First-principles data

crystal; symmetry; functional; result
AlGaCuNi; F-43m, No. 216; r²SCAN; "⟨q_Bader⟩(Ni) -1.13 e; ⟨q_Bader⟩(Cu) -0.69 e; ⟨q_Bader⟩(Ga) 0.09 e; ⟨q_Bader⟩(Al) 1.73 e"
SnRh5Mg2P2; P4/mbm, No. 127; r²SCAN; "⟨q_Bader⟩(Mg) 1.66 e; ⟨q_Bader⟩(Rh) -0.64 e; ⟨q_Bader⟩(Sn) 0.48 e; ⟨q_Bader⟩(P) -0.30 e"
Mg6AuSn2; Immm; r²SCAN; "⟨q_Bader⟩(Mg) 1.48 e; ⟨q_Bader⟩(Au) -3.37 e; ⟨q_Bader⟩(Sn) -2.77 e"
ZrRb2Cl2F4; C2/m, No. 12; r²SCAN; "⟨q_Bader⟩(Rb) 0.90 e; ⟨q_Bader⟩(Zr) 2.76 e; ⟨q_Bader⟩(Cl) -0.74 e; ⟨q_Bader⟩(F) -0.77 e"
SnPd6La2; P-3m1, No. 164; r²SCAN; "⟨q_Bader⟩(La) 1.59 e; ⟨q_Bader⟩(Pd) -0.59 e; ⟨q_Bader⟩(Sn) 0.38 e"
Mn6Cu4Sr8O15S4; C2/m, No. 12; r²SCAN; "⟨q_Bader⟩(Sr) 1.58 e; ⟨q_Bader⟩(Cu) 0.43 e; ⟨q_Bader⟩(Mn) 1.70 e; ⟨q_Bader⟩(O) -1.32 e; ⟨q_Bader⟩(S) -1.18 e"
La4In3Sn; Pmm2; r²SCAN; "⟨q_Bader⟩(La) 1.33 e; ⟨q_Bader⟩(In) -1.28 e; ⟨q_Bader⟩(Sn) -1.46 e"
SbAs3; R-3m, No. 166; r2SCAN+rVV10; "⟨q_Bader⟩(Sb) 0.40 e; ⟨q_Bader⟩(As) -0.13 e"
CaLaNi4Ge4; P4/mmm; r²SCAN; "⟨q_Bader⟩(Ca) 1.42 e; ⟨q_Bader⟩(La) 1.54 e; ⟨q_Bader⟩(Ni) -0.31 e; ⟨q_Bader⟩(Ge) -0.43 e"
Ta5KO13; Pbcm, No. 57; r²SCAN; "⟨q_Bader⟩(K) 0.90 e; ⟨q_Bader⟩(Ta) 3.05 e; ⟨q_Bader⟩(O) -1.24 e"
YSc; Cm; r²SCAN; ⟨q_Bader⟩(Y) 0.24 e
Nb5Si4; P63/mcm, No. 193; r²SCAN; "⟨q_Bader⟩(Nb) 0.83 e; ⟨q_Bader⟩(Si) -1.04 e"
CuPd2Hf3; P4/mmm, No. 123; r²SCAN; "⟨q_Bader⟩(Hf) 1.47 e; ⟨q_Bader⟩(Pd) -1.58 e; ⟨q_Bader⟩(Cu) -1.25 e"
Al4Y2Sr6O15; C2, No. 5; r²SCAN; "⟨q_Bader⟩(Sr) 1.61 e; ⟨q_Bader⟩(Y) 2.21 e; ⟨q_Bader⟩(Al) 2.54 e; ⟨q_Bader⟩(O) -1.62 e"
K9Fe2S7; P213; r2SCAN+rVV10; "⟨q_Bader⟩(K) 0.79 e; ⟨q_Bader⟩(Fe) 1.01 e; ⟨q_Bader⟩(S) -1.31 e"
ordered Ba0.25Sr0.75Pd2; R3m, No. 160; r²SCAN; "⟨q_Bader⟩(Ba) 1.14 e; ⟨q_Bader⟩(Sr) 1.33 e; ⟨q_Bader⟩(Pd) -0.64 e"